r²SCAN+rVV10 on r²SCAN geometries run on chlorine-terminated silicon (111) surface with one Cl on each topmost atom, one impact of a neutral 25 eV Ar atom, incident along the normal, aimed at a point 0.1 Å from the highest Si atom, on a line that passes 0.10 Å from Cl 2.1 Å above the top and 0.10 Å from Si at the top, slab at 0 K (remark: not checked against measurements; one trajectory, not a mean) finished: lasting energy change (of the relaxed slab and whatever left it, at rest, over the untouched slab and the free projectile) = 7.07 eV
r²SCAN+rVV10 on r²SCAN geometries run on SiO2 α-quartz (0001) surface with 9.7 geminal SiOH per square nanometre after addition of 5.6 HF per square nanometre, one impact of a neutral 25 eV Ar atom, incident along the normal, aimed at a point 0.1 Å from the highest Si atom, on a line that passes 0.63 Å from O 3.1 Å above the top and 0.63 Å from H 2.6 Å above the top, slab at 0 K (remark: not checked against measurements; a longer run might end differently; one trajectory, not a mean) finished: lasting energy change (of the relaxed slab and whatever left it, at rest, over the untouched slab and the free projectile) = 2.40 eV
r²SCAN run on (0001) face of β-Si3N4 carrying 6.0 NH2 and 6.0 NH groups per nm², with 5.3 HCl per nm² added, one impact of a neutral 25 eV Ar atom, incident along the normal, on a line that passes 1.56 Å from Cl 2.5 Å above the top and 0.60 Å from H 0.7 Å above the top, slab at 0 K (remark: not checked against measurements; a longer run might end differently; one trajectory, not a mean) finished: lasting energy change (of the relaxed slab and whatever left it, at rest, over the untouched slab and the free projectile) = 0.43 eV
PBEsol on r²SCAN geometries run on initially bare monoclinic HfO2(-111), after adding 10.7 HF per nm², one impact of a neutral 25 eV Ar atom, incident along the normal, on a line that passes 1.26 Å from H 0.3 Å below the top and 1.79 Å from F 0.2 Å below the top, slab at 0 K (remark: not checked against measurements; a longer run might end differently; one trajectory, not a mean) finished: lasting energy change (of the relaxed slab and whatever left it, at rest, over the untouched slab and the free projectile) = 3.30 eV